Calculated properties

| Compound | Case | Functional | Remark | Initial-state contribution to the In 1s binding energy shift from the average over In atoms in the defect-free film [eV] | Initial-state In 1s core-level shift (CLS) from the same atom's binding energy in the pristine structure [eV] |
|---|---|---|---|---|---|
| a-InGaZnO4 at a low density of 5.53 g/cm³ | In atom (bonded to 5 O and 1 H; to 5 O without the defect; 2.30 Å from the defect) at interstitial H (charge -1; as H on metal; nearest metals In at 1.8 Å, In at 2.3 Å, Ga at 3.2 Å, Zn at 3.5 Å and Ga at 3.5 Å) | r2SCAN | not checked against measurements; a learned potential made the glass; usually not the lowest form at this charge; without the cell's charged background, about 0.2 eV higher per unit of positive charge; with the core hole its sign may differ | -0.40 | -0.33 |